DFT results

interface between Al$_3$Y and a-Al$_2$O$_3$
functional: r²SCAN
remark: a learned potential made the glass; this method failed a lab check: effective work function on HfO₂
effective work function: 3.63 eV

interface between W$_3$Rh and a-ZrO$_2$
functional: r²SCAN
remark: a learned potential made the glass; this method failed a lab check: effective work function on HfO₂
effective work function: 4.17 eV

interface between Mo$_3$Ga and a-HfO$_2$
functional: r²SCAN
remark: a learned potential made the glass; this method failed a lab check: effective work function on HfO₂
effective work function: 3.99 eV

interface between Ba and a-ZrO$_2$
functional: r²SCAN
remark: a learned potential made the glass; this method failed a lab check: effective work function on HfO₂
effective work function: 3.59 eV

Be on amorphous HfSiO4
functional: r²SCAN
remark: a learned potential made the glass; this method failed a lab check: effective work function on HfO₂
effective work function: 3.92 eV

interface between Al$_3$Y and a-HfO$_2$
functional: r²SCAN
remark: a learned potential made the glass; this method failed a lab check: effective work function on HfO₂
effective work function: 3.40 eV

interface between Ti$_3$Ta and a-HfO$_2$
functional: r²SCAN
remark: a learned potential made the glass; this method failed a lab check: effective work function on HfO₂
effective work function: 3.56 eV

interface between La$_3$Si and a-ZrO$_2$
functional: r²SCAN
remark: a learned potential made the glass; this method failed a lab check: effective work function on HfO₂
effective work function: 3.56 eV

interface between CuNi and a-SiO$_2$
functional: r²SCAN
remark: a learned potential made the glass
effective work function: 4.18 eV
work function of the metal surface exposed by separating the interface: 4.53 eV
rigid work of separation: 0.467 J m⁻²

interface between Nb$_3$Y and a-Al$_2$O$_3$
functional: r²SCAN
remark: a learned potential made the glass; this method failed a lab check: effective work function on HfO₂
effective work function: 3.57 eV

interface between TiV and a-ZrO$_2$
functional: r²SCAN
remark: a learned potential made the glass; this method failed a lab check: effective work function on HfO₂
effective work function: 3.85 eV

interface between Ta$_3$Ru and a-ZrO$_2$
functional: r²SCAN
remark: a learned potential made the glass; this method failed a lab check: effective work function on HfO₂
effective work function: 4.00 eV

interface between Be$_3$Ti and a-Al$_2$O$_3$
functional: r²SCAN
remark: a learned potential made the glass; this method failed a lab check: effective work function on HfO₂
effective work function: 3.71 eV

Bi3Nb on amorphous SiO2
functional: r²SCAN
remark: a learned potential made the glass
effective work function: 4.06 eV
work function of the metal surface exposed by separating the interface: 4.11 eV
rigid work of separation: 0.038 J m⁻²

HfSi3 on amorphous ZrO2
functional: r²SCAN
remark: a learned potential made the glass; this method failed a lab check: effective work function on HfO₂
effective work function: 3.92 eV

Pd on amorphous HfO2
functional: r²SCAN
remark: a learned potential made the glass; this method failed a lab check: effective work function on HfO₂
effective work function: 4.94 eV

Cd3Ti on amorphous HfO2
functional: r²SCAN
remark: a learned potential made the glass; this method failed a lab check: effective work function on HfO₂
effective work function: 3.57 eV

interface between V$_3$Ba and a-HfO$_2$
functional: r²SCAN
remark: a learned potential made the glass; this method failed a lab check: effective work function on HfO₂
effective work function: 3.37 eV

interface between Lu and a-ZrO$_2$
functional: r²SCAN
remark: a learned potential made the glass; this method failed a lab check: effective work function on HfO₂
effective work function: 3.63 eV

Ta3Mo on amorphous Al2O3
functional: r²SCAN
remark: a learned potential made the glass; this method failed a lab check: effective work function on HfO₂
effective work function: 3.84 eV

interface between CoNb and a-ZrO$_2$
functional: r²SCAN
remark: a learned potential made the glass; this method failed a lab check: effective work function on HfO₂
effective work function: 3.96 eV

interface between Pt$_3$Ru and a-SiO$_2$
functional: r²SCAN
remark: a learned potential made the glass
effective work function: 5.03 eV
work function of the metal surface exposed by separating the interface: 5.29 eV
rigid work of separation: 0.482 J m⁻²

AlZr on amorphous HfSiO4
functional: r²SCAN
remark: a learned potential made the glass; this method failed a lab check: effective work function on HfO₂
effective work function: 3.92 eV

interface between Ni$_3$Ti and a-Al$_2$O$_3$
functional: r²SCAN
remark: a learned potential made the glass; this method failed a lab check: effective work function on HfO₂
effective work function: 4.17 eV

interface between Zn$_3$Pt and a-SiO$_2$
functional: r²SCAN
remark: a learned potential made the glass
effective work function: 3.92 eV
work function of the metal surface exposed by separating the interface: 4.23 eV
rigid work of separation: 0.249 J m⁻²

interface between LaSr and a-Al$_2$O$_3$
functional: r²SCAN
remark: a learned potential made the glass; this method failed a lab check: effective work function on HfO₂
effective work function: 3.28 eV

AlNi on amorphous HfO2
functional: r²SCAN
remark: a learned potential made the glass; this method failed a lab check: effective work function on HfO₂
effective work function: 3.80 eV

interface between CrRu and a-HfSiO$_4$
functional: r²SCAN
remark: a learned potential made the glass; this method failed a lab check: effective work function on HfO₂
effective work function: 4.32 eV

interface between Pt$_3$Tc and a-Al$_2$O$_3$
functional: r²SCAN
remark: a learned potential made the glass; this method failed a lab check: effective work function on HfO₂
effective work function: 5.10 eV

MoZr on amorphous Al2O3
functional: r²SCAN
remark: a learned potential made the glass; this method failed a lab check: effective work function on HfO₂
effective work function: 3.78 eV

interface between Cu$_3$Hf and a-Al$_2$O$_3$
functional: r²SCAN
remark: a learned potential made the glass; this method failed a lab check: effective work function on HfO₂
effective work function: 4.04 eV

interface between Nb$_3$Lu and a-ZrO$_2$
functional: r²SCAN
remark: a learned potential made the glass; this method failed a lab check: effective work function on HfO₂
effective work function: 3.62 eV